Computed values

tetragonal Li2FeNiO4 (space group I-4m2), neutral Ni on the Li site (Ni_Li) (site 2 of 2), 32-atom supercell, elemental reference states / PBEsol / formation energy 3.36 eV
hexagonal lanthanum(III) oxide (space group P-3m1), neutral missing O atom (v_O) (4-fold site), 30-atom simulation cell, La-rich chemical potentials / PBE (remark: doubtful: it includes the strain energy of another functional's geometry) / formation energy 0.81 eV
trigonal Zr6CN5 (space group P-3m1), neutral missing Zr atom (v_Zr) (site 3 of 3), 36-atom supercell, elemental reference states / LDA (remark: doubtful: it includes the strain energy of another functional's geometry) / formation energy 4.26 eV
rhombohedral ScInN2 (space group R-3m), neutral missing In atom (v_In), 28-atom supercell, elemental reference states / r2SCAN / formation energy 5.23 eV
tetragonal Al2AsPO8 (space group I-4), neutral O self-interstitial (O_i), 24-atom supercell, elemental reference states / MACE-MPA-0 (machine-learned potential) / formation energy 1.71 eV
trigonal WMoSe2Te2 (space group P3m1), neutral missing Te atom (v_Te) (site 3 of 4), 36-atom supercell, elemental reference states / PBEsol (remark: doubtful: it includes the strain energy of another functional's geometry) / formation energy 2.13 eV
tetragonal Sc2InN3 (space group I4/mmm), neutral interstitial O (O_i), 30-atom supercell, elemental reference states / BLYP (remark: doubtful: it includes the strain energy of another functional's geometry) / formation energy 1.09 eV
TiCoNiSi6 (space group P3m1), neutral Ti vacancy, 36-atom cell, from the pure elements / PBE / formation energy 2.82 eV
SnSi3O8 (space group Cmmm), neutral O vacancy (next to 1 O, 2 Si and 1 Sn), 24-atom cell, from the pure elements / r2SCAN / formation energy 4.25 eV
trigonal WMoS2Se2 (space group P3m1), neutral missing S atom (v_S) (next to 3 W), referenced to the elemental phases, 24 atoms per supercell, biaxial ε∥ = -1.5% in (0001) / rVV10 / formation energy 2.91 eV
zinc-blende CdTe (space group F-43m), neutral Te vacancy, 32-atom cell, Cd-rich / LDA / formation energy 2.25 eV
rhombohedral lithium hexafluorobismuthate (space group R-3), neutral missing Li atom (v_Li), 32-atom supercell, elemental reference states / LDA (remark: doubtful: it includes the strain energy of another functional's geometry) / formation energy 8.06 eV
tetragonal ThGeSe (space group I4/mmm), neutral missing Se atom (v_Se), 30-atom supercell, elemental reference states / SevenNet-l3i5 (machine-learned potential) / formation energy 3.12 eV
trigonal WMo3N4 (space group P-3m1), neutral missing W atom (v_W), 32-atom supercell, elemental reference states / PET-MAD-S 1.6 (machine-learned potential) / formation energy -1.21 eV
sulvanite Cu3NbS4 (space group P-43m), neutral Nb vacancy, 32-atom cell, from the pure elements / PBE (remark: doubtful: it includes the strain energy of another functional's geometry) / formation energy 5.55 eV
monoclinic WMoSi4 (space group C2/m), neutral missing Si atom (v_Si) (next to 3 Mo, 5 Si and 2 W), 36-atom supercell, elemental reference states / PBEsol / formation energy 3.01 eV
cubic Li6ZnCl8 (space group Fm-3m), neutral missing Cl atom (v_Cl) (6-fold site), 30-atom supercell, elemental reference states / PBEsol / formation energy 4.62 eV
Bi2InSbTe6, neutral Te vacancy (site 5 of 6) in a sheet, 20-atom cell, from the pure elements / LDA (remark: doubtful: it includes the strain energy of another functional's geometry) / formation energy 0.99 eV
tetragonal RuIrO4 (space group P-42_1m), neutral missing O atom (v_O) (next to 1 Ir and 2 Ru), 24-atom supercell, elemental reference states / r2SCAN / formation energy 4.04 eV
M'-YTaO4 (space group P2/c), neutral Y-on-Ta antisite, 24-atom cell, from the pure elements / MACE-MPA-0 (machine-learned potential) / formation energy 3.81 eV
rhombohedral Mg2SSe (space group R-3m), neutral missing Mg atom (v_Mg), 28-atom supercell, elemental reference states / PW91 (remark: doubtful: it includes the strain energy of another functional's geometry) / formation energy 4.33 eV
Ti3WCN (space group Imm2), neutral C interstitial, 30-atom cell, from the pure elements / PET-OMat-S (machine-learned potential) / formation energy -1.66 eV
Nb2CAs MAX phase, neutral As on the C site (As_C), 32-atom supercell, elemental reference states / PET-OMat-S (machine-learned potential) / formation energy 2.28 eV
triclinic Sb6SeTe8 (space group P1), neutral missing Sb atom (v_Sb) (site 6 of 6), 30-atom supercell, elemental reference states / PBE / formation energy 1.70 eV